Simulation summary

formula	space group	method	MLIP-relaxed volume [Å³ per atom]	formation energy after relaxation with a machine-learned potential only [eV/atom]	energy above the convex hull after relaxation with a machine-learned potential alone [meV atom⁻¹]
K2Mo3Se7	P321	the learned potential PET-MAD, at its own relaxed structure and not DFT's	27.40	-0.855	40
MnO2Rb	Pmmn	a learned potential, which relaxed it where DFT didn't	14.25	-1.867	80
AsMnSbTl	P4/nmm	a learned potential, which relaxed it where DFT didn't	25.68	-0.033	148
BeF6Hf	P-4	a learned potential, which relaxed it where DFT didn't	12.51	-3.680	187
F4Fe2O2V	Cm	a learned potential, which relaxed it where DFT didn't	11.06	-2.379	118
B4Be2Ti5	Immm	a learned potential, which relaxed it where DFT didn't	10.83	-0.619	23
Mn3Rh4Sb3	P-3m1	a learned potential, which relaxed it where DFT didn't	17.30	-0.487	-13
F3K3O3W	Pmmn	a learned potential, which relaxed it where DFT didn't	17.67	-2.634	83
CCeLi8	P4/nmm	a learned potential, which relaxed it where DFT didn't	19.93	-0.030	36
BEu3O7P	Cm	a learned potential, which relaxed it where DFT didn't	13.62	-3.199	42
Pb2HgAu2S4	C2/c	a learned potential, which relaxed it where DFT didn't	24.03	-0.186	95
F4OTi2	Immm	a learned potential, which relaxed it where DFT didn't	11.74	-3.378	93